## TiB2(0001) on Cu(100), fit 4
r2SCAN+rVV10 results
ideal work of separation: 4.45 J m⁻²
smallest cross-interface atomic separation: 2.52 angstrom
work function difference (TiB2 minus Cu): 0.328 eV

## vertical In2Se3-tet/WSeS heterostructure of monolayers
HSE06 with r2SCAN's spin-orbit shift results
computed bandgap of WSeS: 1.90 eV
computed bandgap of In2Se3-tet: 1.50 eV

## AlSb(110) on CuGaSe2(110), fit 2
r2SCAN+rVV10 results
ideal work of separation: 0.632 J m⁻²
smallest cross-interface atomic separation: 2.43 angstrom
dipole-induced potential shift at the interface: -0.290 eV

## OsP2(010) with an Au2O3(010) overlayer, fit 2
r2SCAN+rVV10 with HSE06 band edges results
barrier height for holes going from Au2O3 to OsP2: 0.309 eV
barrier height for electrons going from OsP2 to Au2O3: 1.43 eV

## interface of β-Ga2O3 with β-Ga1.25Al0.75O3 (substrate: β-Ga2O3(010))
a dielectric-dependent hybrid+SOC results
barrier height for electrons going from β-Ga2O3 to β-Ga1.25Al0.75O3: 0.748 eV
computed bandgap of β-Ga2O3: 5.04 eV
computed bandgap of β-Ga1.25Al0.75O3: 5.78 eV

## ZnSe(110) on Bi2Se3(0001), fit 2
r2SCAN+rVV10 results
ideal work of separation: 0.199 J m⁻²
smallest cross-interface atomic separation: 3.37 angstrom
dipole-induced potential shift at the interface: -0.0351 eV

## Cr(110) coating on CaTiO3(100) (orthorhombic perovskite type)
r2SCAN+rVV10 with HSE06 band edges results
n-type Schottky barrier height: 0.0675 eV

## Zr2N2S(0001) with a HgCdTe2(100) [zincblende (110)] overlayer
r2SCAN+rVV10 with HSE06 band edges results
barrier height for holes going from HgCdTe2 to Zr2N2S: 0.780 eV
barrier height for electrons going from Zr2N2S to HgCdTe2: -0.218 eV

## nickel in copper at 600 K
r2SCAN meta-GGA results
grain boundary segregation free energy: -0.041 eV
GB segregation energy at the energetically preferred site: -0.027 eV
solute misfit volume: -1.34 Å³

## Pnma CaTiO3(010) on Fm-3m CaO(100)
r2SCAN+rVV10 results
ideal work of separation: 1.02 J m⁻²
smallest cross-interface atomic separation: 1.97 angstrom
dipole-induced potential shift at the interface: 2.30 eV

## LaScO3(001) with a SnO2(100) overlayer, fit 2
r2SCAN+rVV10 with HSE06 band edges results
barrier height for holes going from SnO2 to LaScO3: 0.0233 eV
barrier height for electrons going from LaScO3 to SnO2: -2.96 eV

## TiN(100) on RbAu(110)
r2SCAN+rVV10 results
remark: this method failed a lab check: work of separation
ideal work of separation: 0.620 J m⁻²

## W(110) coating on HfC(110) (rock salt type)
r2SCAN+rVV10 results
ideal work of separation: 4.99 J m⁻²
work of adhesion (capped at twice the metal surface energy): 4.99 J m⁻²
wetting angle: 73.9 degrees
separation between the metal and substrate slabs: 1.75 angstrom

## FePt(101) on top of rhombohedral LaAlO3(0001), fit 2
r2SCAN+rVV10 with HSE06 band edges results
remark: this method failed a lab check: a barrier's change between two metals on one substrate
n-type Schottky barrier height: 1.18 eV
p-type Schottky barrier height: 4.06 eV

## hexagonal Co(0001) on WS2(0001)
r2SCAN+rVV10 results
smallest cross-interface atomic separation: 2.19 angstrom
dipole-induced potential shift at the interface: 0.638 eV

## BeTe(001) covered by Ho
r2SCAN meta-GGA results
specific interfacial energy: -1.21 J m⁻²

## vertical InOCl/In2Se3-oct heterostructure of monolayers
HSE06 with r2SCAN's spin-orbit shift results
computed bandgap of In2Se3-oct: 1.50 eV
computed bandgap of InOCl: 4.25 eV

## TiN(100) on CaPdF6(01-12)
r2SCAN+rVV10 results
smallest cross-interface atomic separation: 1.75 angstrom
dipole-induced potential shift at the interface: -3.54 eV

## vertical BiOCl/SnSb2Te4 heterostructure of monolayers
r2SCAN+rVV10 with HSE06 band edges results
barrier height for electrons going from SnSb2Te4 to BiOCl: -0.253 eV

## P4/nmm LaSF(001) on Fm-3m NaCl(100)
r2SCAN+rVV10 results
ideal work of separation: 0.638 J m⁻²
smallest cross-interface atomic separation: 2.68 angstrom
dipole-induced potential shift at the interface: 1.40 eV

## P63/mcm Hf5Ge3(10-10) on F-43m YNiSb(110)
r2SCAN+rVV10 with HSE06 band edges results
remark: this method failed a lab check: a barrier's change between two metals on one substrate
n-type Schottky barrier height: 0.191 eV
p-type Schottky barrier height: 0.209 eV

## beryllium in nickel at 600 K
r2SCAN meta-GGA results
grain boundary segregation free energy: -0.396 eV
GB segregation energy at the energetically preferred site: -0.527 eV
solute misfit volume: -2.74 Å³

## Fm-3m BaS(100) on I41/amd ZrSiO4(110)
r2SCAN+rVV10 results
ideal work of separation: 0.357 J m⁻²
smallest cross-interface atomic separation: 2.84 angstrom
dipole-induced potential shift at the interface: -0.280 eV

## NiF2(110) with an AlP(110) overlayer, fit 2
r2SCAN+rVV10 with HSE06 band edges results
barrier height for holes going from AlP to NiF2: 2.69 eV
barrier height for electrons going from NiF2 to AlP: -1.04 eV

## PaAu3 (110) [Fm-3m, #225]
r2SCAN meta-GGA results
work function φ: 3.85 eV

## Pt(100) on TlInSe2(110)
r2SCAN+rVV10 results
remark: this method failed a lab check: work of separation
ideal work of separation: 1.61 J m⁻²

## Co21Ga2B6 (100) [Fm-3m, #225]
r2SCAN meta-GGA results
γ_surf: 2.38 J m⁻²

## hexagonal NbN(10-12) on top of ZnAl2O4(100), fit 3
r2SCAN+rVV10 with HSE06 band edges results
remark: this method failed a lab check: a barrier's change between two metals on one substrate
n-type Schottky barrier height: 3.38 eV
p-type Schottky barrier height: 2.66 eV

## Pt2Si(112) on Cu2HgGeS4(001)
r2SCAN+rVV10 results
remark: this method failed a lab check: work of separation
ideal work of separation: 0.848 J m⁻²

## vertical MoTeSe/InSe heterostructure of monolayers
HSE06 with r2SCAN's spin-orbit shift results
computed bandgap of InSe: 2.39 eV
computed bandgap of MoTeSe: 1.59 eV

## P63/mmc Ti3Al(10-10) on P63/mmc Hf(10-11)
r2SCAN+rVV10 results
ideal work of separation: 3.83 J m⁻²
smallest cross-interface atomic separation: 2.72 angstrom
work function difference (Ti3Al minus Hf): 0.275 eV

## CdS(0001) covered by TaB2
r2SCAN with HSE06 band edges results
remark: this method failed a lab check: a barrier's change between two contacts on one III–V crystal; this method failed a lab check: a barrier's change between two nitrides or other such compounds on Si or Ge
n-type Schottky barrier height: -0.321 eV
p-type Schottky barrier height: 2.48 eV